Computed values

| Crystal | Symmetry | System | Functional | Remark | Result |
|---|---|---|---|---|---|
| InGa5AsSb5 | #156 | - | DFT-HSE06 | - | computed occupied-unoccupied gap 0.000 eV |
| Hf3Zr3MnSn2 | #157 | neutral Sn interstitial, 27-atom cell | AM05 | - | mean density of states in a window of roughly ±0.4 eV centred on EF 0.772 states/eV per atom |
| ScPdAuZn | #216 | (110) slab, 11.3 Å film | DFT-HSE06 | doubtful: it includes the strain energy of another functional's geometry | E_surf 1.19 J m-2 |
| MgSb2F8 | C2/m | sheet, 2 layers | SCAN+rVV10 | - | ionization potential (IP) 7.07 eV |